Computed values

RPBE predicts that fcc Cu Σ9 (221)[11̄0] symmetrical tilt grain boundary with Ru impurity (one solute atom per 0.77 nm²) (remark: the same calculation in r2SCAN missed its lab check) has a lowest segregation energy, referenced to a substitutional site in bulk Cu (negative values favour segregation) of 0.03 eV.
GGA-PBEsol predicts that Al at the coincidence interface of Cu(001) with TiN(001) (one solute atom per 0.83 nm², matched at 13:9 surface cells, rotated by 33.7°, TiN strained by 1.5% and 1.5%) (remark: not checked against measurements; an idealized interface, with no sites tried inside the TiN) has a lowest segregation energy, referenced to a substitutional site in bulk Cu (negative values favour segregation) of -0.22 eV.